DFT results

HSE06 predicts that Cu_W in free-standing monolayer 2H-WSe2 (remark: such sites, shapes and spins missed their lab check) has a distance from the Cu atom to its nearest neighbour, Se (charge -1) of 2.41 Å, a Bader charge of the Cu atom (charge -1) of 0.51 e, a distance from the Cu atom to its nearest neighbour, Se (charge -2) of 2.42 Å and a Bader charge of the Cu atom (charge -2) of 0.52 e.
r²SCAN+rVV10 gives a substitutional Cu impurity at the As site (CuAs) in monoclinic As2Se3 (Wyckoff position 4e, coordinated by 3 Se at 2.43 Å on average) a distance from the Cu atom to its nearest neighbour, Se (charge -2) of 2.31 Å and a displacement of the Cu atom from the lattice site (charge -2) of 0.99 Å.